Calculated properties

Within r²SCAN+U+rVV10 shifted to the HSE06 gap, orthorhombic Cs₂InTiCl₆ in Immm is found to have a refractive index at long wavelengths of 1.90, an electronic permittivity of 3.62, a refractive index at 589 nm of 2.01, an onset of direct absorption at 1 per μm of 2.60 eV, a theoretical onset above band gap of 0.11 eV and an onset of direct absorption at 10 per μm of 3.55 eV.

Within r²SCAN shifted to the HSE06 gap, Tl2Zr(PO4)2 in P-3 is found to have a refractive index at long wavelengths of 1.80, an electronic permittivity of 3.25, a refractive index at 589 nm of 1.84, a birefringence at long wavelengths of 0.017, a birefringence at 589 nm of 0.021 and a Abbe number of 33.

LiBr·2H2O in P21/c was studied in r²SCAN+rVV10 shifted to the HSE06 gap, where its refractive index at long wavelengths equals 1.63, its electronic permittivity equals 2.66, its refractive index at 589 nm equals 1.65, its birefringence at long wavelengths equals 0.008, its birefringence at 589 nm equals 0.010 and its Abbe number equals 44.

tetragonal CaSb₃O₄Br₃ in I4mm was studied in r²SCAN+rVV10 shifted to the HSE06 gap, where its refractive index at long wavelengths equals 2.41, its electronic permittivity equals 5.82, its refractive index at 589 nm equals 2.57, its birefringence at long wavelengths equals 0.190, its birefringence at 589 nm equals 0.189 and its onset of direct absorption at 1 per μm equals 2.31 eV.

Within r²SCAN shifted to the HSE06 gap, FrLiCdO2 in C2/m is found to have a refractive index at long wavelengths of 1.97, an electronic permittivity of 3.87, a refractive index at 589 nm of 2.06, a birefringence at long wavelengths of 0.082, a birefringence at 589 nm of 0.118 and an onset of direct absorption at 1 per μm of 2.61 eV.

C28H32CdO9 in C2 was studied in r²SCAN+rVV10 shifted to the HSE06 gap, where its refractive index at long wavelengths equals 1.77, its electronic permittivity equals 3.14, its refractive index at 589 nm equals 1.83, its birefringence at long wavelengths equals 0.317, its birefringence at 589 nm equals 0.387 and its Abbe number equals 16.

triclinic Cu₃Nb₂O₈ in P-1 was studied in r²SCAN shifted to the HSE06 gap, where its refractive index at long wavelengths equals 2.18, its electronic permittivity equals 4.74, its refractive index at 589 nm equals 2.25, its birefringence at long wavelengths equals 0.209, its birefringence at 589 nm equals 0.239 and its Abbe number equals 20.

orthorhombic Cs₅AsS₄Br₂ in Amm2 was studied in r²SCAN+rVV10 shifted to the HSE06 gap, where its refractive index at long wavelengths equals 1.78, its electronic permittivity equals 3.18, its refractive index at 589 nm equals 1.83, its birefringence at long wavelengths equals 0.017, its birefringence at 589 nm equals 0.018 and its Abbe number equals 24.